{"formula": "C2NS2Cl3", "sg": "P-1", "xc": "r2SCAN+D4", "calculated lowest direct bandgap [eV]": 1.71}
{"formula": "Sr2BeTeO6", "sg": "Fm-3m", "xc": "DFT-HSE06", "calculated lowest direct bandgap [eV]": 3.49}
{"formula": "TlTa(BO3)2", "sg": "P-3", "xc": "DFT-HSE06", "calculated lowest direct bandgap [eV]": 4.61}
{"formula": "Fr2RbHgF5", "sg": "Pmc21", "xc": "DFT-HSE06", "calculated lowest direct bandgap [eV]": 3.96}
{"formula": "NaBO2", "sg": "R-3m", "xc": "DFT-HSE06", "calculated lowest direct bandgap [eV]": 6.15}
{"formula": "V3O7", "sg": "Cm", "xc": "DFT-HSE06", "calculated lowest direct bandgap [eV]": 1.53}
{"formula": "Ag2PtCl6", "sg": "P-31m", "xc": "DFT-HSE06", "calculated lowest direct bandgap [eV]": 2.19}
{"formula": "Sr2SnS4", "sg": "Pbam", "xc": "DFT-r2SCAN", "calculated lowest direct bandgap [eV]": 1.21}